Calculated properties

hydroxylated α-cristobalite SiO$_{2}$(101) (single silanols, 4.9 OH/nm²), band of the Si-O stretch of OH bonded to Hf and Si (one mode per cell) at the reacting site before the step O-HfBr3* + NH3 → O-HfBr2(NH2)* + HBr (earlier: HfBr4 binds at O-H and loses Br as HBr), 1.6 nm² cell | rev-vdW-DF2 (remark: not checked against measurements; less sure, as it couples to atoms that were held) | IR intensity per cell with the field normal to the surface 44 km/mol